First-principles data

| Crystal | Symmetry | System | Functional | Median mean free path of heat-carrying phonons [nm] | Median vg (heat carriers) [km/s] | Median phonon lifetime (heat-carrying modes) [ps] |
|---|---|---|---|---|---|---|
| Ba3N4O9Si6 | #143 | at 300 K | r²SCAN | 42 | 2.7 | 11 |